DFT results

1. Sr2CuF6 (Cmce): GGA-PBEsol (remark: the magnetic order is undecided) highest magnetic moment on any atom 0.70 μ_B, magnetic polarization J 0.09 T, energy gain of the FM state over the most stable alternative spin configuration 0.0 meV per magnetic atom
2. RbGaCrF4 (Cm): r2SCAN+U highest magnetic moment on any atom 2.99 μ_B, magnetic polarization J 0.00 T, energy gain of the FM state over the most stable alternative spin configuration -2 meV per magnetic atom
3. Mn6Ni16Si7 (Fm-3m): r2SCAN+rVV10 (remark: the magnetic order is undecided) highest magnetic moment on any atom 3.81 μ_B, magnetic polarization J 0.90 T, absolute value of the spin polarization at EF 5 %
4. Li2Gd3Mg13Ru2 (Pmmm): r2SCAN meta-GGA highest magnetic moment on any atom 7.18 μ_B, magnetic polarization J 0.19 T, absolute value of the spin polarization at EF 7 %
5. NaCoFeO3 (Cc): r2SCAN meta-GGA highest magnetic moment on any atom 3.52 μ_B, magnetic polarization J 0.00 T, energy gain of the FM state over the most stable alternative spin configuration -202 meV per magnetic atom
6. Na2EuScO4 (R-3m): r2SCAN meta-GGA (remark: the magnetic order is undecided) highest magnetic moment on any atom 5.94 μ_B, magnetic polarization J 0.67 T, energy gain of the FM state over the most stable alternative spin configuration 0.0 meV per magnetic atom
7. V6Ni16Si7 (Fm-3m): r2SCAN+rVV10 (remark: the magnetic order is undecided) highest magnetic moment on any atom 1.75 μ_B, magnetic polarization J 0.12 T, absolute value of the spin polarization at EF 4 %, energy gain of the FM state over the most stable alternative spin configuration -25 meV per magnetic atom
8. U2Cr (P6/mmm): r2SCAN meta-GGA highest magnetic moment on any atom 2.32 μ_B, magnetic polarization J 0.00 T, absolute value of the spin polarization at EF 0.0 %, energy gain of the FM state over the most stable alternative spin configuration -36 meV per magnetic atom